First-principles data

Q: What does r²SCAN+rVV10 give for Ag2Rb2Se4Zr [C222]?
A: The rubidium electric field gradient (Vzz) is -1.42 ×10²¹ V/m², the ηQ(Rb) is 0.90, the Rb quadrupolar coupling constant CQ (absolute value) is 4.59 MHz, the max. NQR freq. (Rb) is 2.59 MHz, the zirconium electric field gradient (Vzz) is -0.28 ×10²¹ V/m² and the ηQ(Zr) is 0.47.

Task: estimate the r²SCAN+rVV10 result for Y8Pt3PTe4 [R-3m].
Answer: phosphorus electric field gradient (Vzz) 0.51 ×10²¹ V/m² and ηQ(P) 0.00

Q: What does r²SCAN give for Al3CrLa2 [R-3m]?
A: The lanthanum electric field gradient (Vzz) is 12.7 ×10²¹ V/m², the ηQ(La) is 0.00, the La quadrupolar coupling constant CQ (absolute value) is 63.3 MHz, the max. NQR freq. (La) is 13.6 MHz, the chromium electric field gradient (Vzz) is 0.69 ×10²¹ V/m² and the ηQ(Cr) is 0.00.

Q: What does r²SCAN give for AmFMo2O7 [P2/c]?
A: The molybdenum electric field gradient (Vzz) is 12.5 ×10²¹ V/m², the ηQ(Mo) is 0.52, the Mo quadrupolar coupling constant CQ (absolute value) is 6.67 MHz, the max. NQR freq. (Mo) is 1.91 MHz, the fluorine electric field gradient (Vzz) is 5.85 ×10²¹ V/m² and the ηQ(F) is 0.00.

Task: estimate the r²SCAN result for ordered MgSe0.5S0.5 [P3m1].
Answer: selenium electric field gradient (Vzz) 2.33 ×10²¹ V/m², ηQ(Se) 0.00, sulfur electric field gradient (Vzz) -1.14 ×10²¹ V/m², ηQ(S) 0.00, S quadrupolar coupling constant CQ (absolute value) 1.92 MHz and max. NQR freq. (S) 0.959 MHz

Q: What does r²SCAN give for AgAu5In2 [Pbam]?
A: The silver electric field gradient (Vzz) is -3.70 ×10²¹ V/m² and the ηQ(Ag) is 0.70.

Task: estimate the r²SCAN result for ordered CrAs0.75P0.25 [Pmm2].
Answer: phosphorus electric field gradient (Vzz) -0.27 ×10²¹ V/m² and ηQ(P) 0.89

Task: estimate the r²SCAN result for Hf2NScZn [P4/mmm].
Answer: nitrogen electric field gradient (Vzz) 0.37 ×10²¹ V/m², ηQ(N) 0.00, N quadrupolar coupling constant CQ (absolute value) 0.183 MHz and max. NQR freq. (N) 0.137 MHz

Task: estimate the r²SCAN+rVV10 result for Cu2Sb2Se5 [C2/m].
Answer: copper electric field gradient (Vzz) -5.14 ×10²¹ V/m², ηQ(Cu) 0.88, Cu quadrupolar coupling constant CQ (absolute value) 27.3 MHz, max. NQR freq. (Cu) 15.3 MHz, antimony electric field gradient (Vzz) -16.1 ×10²¹ V/m² and ηQ(Sb) 0.05

Task: estimate the r²SCAN+rVV10 result for C26H24CoN2O12 [P-1].
Answer: nitrogen electric field gradient (Vzz) -7.11 ×10²¹ V/m², ηQ(N) 0.18, N quadrupolar coupling constant CQ (absolute value) 3.52 MHz, max. NQR freq. (N) 2.80 MHz, cobalt electric field gradient (Vzz) -11.7 ×10²¹ V/m² and ηQ(Co) 0.90

Task: estimate the r²SCAN result for AlAuBa [P2_13].
Answer: barium electric field gradient (Vzz) -3.58 ×10²¹ V/m², ηQ(Ba) 0.00, Ba quadrupolar coupling constant CQ (absolute value) 20.4 MHz, max. NQR freq. (Ba) 10.2 MHz, aluminum electric field gradient (Vzz) 3.50 ×10²¹ V/m² and ηQ(Al) 0.00

Q: What does r²SCAN give for CuLaRhZn [R3m]?
A: The lanthanum electric field gradient (Vzz) is -10.6 ×10²¹ V/m², the ηQ(La) is 0.00, the La quadrupolar coupling constant CQ (absolute value) is 52.8 MHz, the max. NQR freq. (La) is 11.3 MHz, the rhodium electric field gradient (Vzz) is 8.69 ×10²¹ V/m² and the ηQ(Rh) is 0.00.

Task: estimate the r²SCAN result for B5InIr6 [C2/m].
Answer: indium electric field gradient (Vzz) 19.8 ×10²¹ V/m², ηQ(In) 0.21, In quadrupolar coupling constant CQ (absolute value) 371 MHz and max. NQR freq. (In) 61.5 MHz

Q: What does r²SCAN give for ErPaN2Se [I4mm]?
A: The protactinium electric field gradient (Vzz) is 51.4 ×10²¹ V/m², the ηQ(Pa) is 0.00, the nitrogen electric field gradient (Vzz) is 1.17 ×10²¹ V/m², the ηQ(N) is 0.60, the N quadrupolar coupling constant CQ (absolute value) is 0.580 MHz and the max. NQR freq. (N) is 0.522 MHz.

Q: What does r²SCAN give for Au3Ca2Y [Cmmm]?
A: The calcium electric field gradient (Vzz) is 0.46 ×10²¹ V/m², the ηQ(Ca) is 0.54, the Ca quadrupolar coupling constant CQ (absolute value) is 0.456 MHz, the max. NQR freq. (Ca) is 0.095 MHz, the yttrium electric field gradient (Vzz) is -1.76 ×10²¹ V/m² and the ηQ(Y) is 0.38.

Q: What does r²SCAN+rVV10 give for CuC3NH4I [P-1]?
A: The nitrogen electric field gradient (Vzz) is -6.75 ×10²¹ V/m², the ηQ(N) is 0.32, the N quadrupolar coupling constant CQ (absolute value) is 3.34 MHz, the max. NQR freq. (N) is 2.77 MHz, the copper electric field gradient (Vzz) is -4.98 ×10²¹ V/m² and the ηQ(Cu) is 0.40.

Task: estimate the r²SCAN result for Sc2TaPd9 [P4/mmm].
Answer: scandium electric field gradient (Vzz) 0.27 ×10²¹ V/m², ηQ(Sc) 0.00, Sc quadrupolar coupling constant CQ (absolute value) 1.42 MHz, max. NQR freq. (Sc) 0.303 MHz, tantalum electric field gradient (Vzz) -4.09 ×10²¹ V/m² and ηQ(Ta) 0.00

Q: What does r²SCAN+rVV10 give for InAlSe3 [Cmc21]?
A: The indium electric field gradient (Vzz) is 4.09 ×10²¹ V/m², the ηQ(In) is 0.46, the In quadrupolar coupling constant CQ (absolute value) is 76.4 MHz, the max. NQR freq. (In) is 12.5 MHz, the aluminum electric field gradient (Vzz) is 1.23 ×10²¹ V/m² and the ηQ(Al) is 0.62.

Q: What does r²SCAN give for Au3Ge4RhSr2 [P-4m2]?
A: The strontium electric field gradient (Vzz) is 1.12 ×10²¹ V/m², the ηQ(Sr) is 0.57, the Sr quadrupolar coupling constant CQ (absolute value) is 8.29 MHz, the max. NQR freq. (Sr) is 1.35 MHz, the rhodium electric field gradient (Vzz) is 1.56 ×10²¹ V/m² and the ηQ(Rh) is 0.00.

Task: estimate the r²SCAN result for AlPdY [Pbcm].
Answer: aluminum electric field gradient (Vzz) -1.47 ×10²¹ V/m², ηQ(Al) 0.27, Al quadrupolar coupling constant CQ (absolute value) 5.20 MHz and max. NQR freq. (Al) 1.54 MHz

Task: estimate the r²SCAN result for In2NbTi3 [P4/mmm].
Answer: niobium electric field gradient (Vzz) 9.13 ×10²¹ V/m², ηQ(Nb) 0.00, Nb quadrupolar coupling constant CQ (absolute value) 70.7 MHz, max. NQR freq. (Nb) 11.8 MHz, indium electric field gradient (Vzz) -8.07 ×10²¹ V/m² and ηQ(In) 0.00

Q: What does r²SCAN give for Au4Ca2Zn3 [Cmce]?
A: The calcium electric field gradient (Vzz) is 0.87 ×10²¹ V/m², the ηQ(Ca) is 0.10, the Ca quadrupolar coupling constant CQ (absolute value) is 0.862 MHz and the max. NQR freq. (Ca) is 0.185 MHz.

Task: estimate the r²SCAN result for GaInS2Se2Zn [C2].
Answer: zinc electric field gradient (Vzz) 1.10 ×10²¹ V/m², ηQ(Zn) 0.78, Zn quadrupolar coupling constant CQ (absolute value) 3.25 MHz, max. NQR freq. (Zn) 0.892 MHz, indium electric field gradient (Vzz) -2.13 ×10²¹ V/m² and ηQ(In) 0.16

Task: estimate the r²SCAN result for NiSn2Ti5 [Pm].
Answer: nickel electric field gradient (Vzz) -1.23 ×10²¹ V/m², ηQ(Ni) 1, Ni quadrupolar coupling constant CQ (absolute value) 4.83 MHz and max. NQR freq. (Ni) 2.79 MHz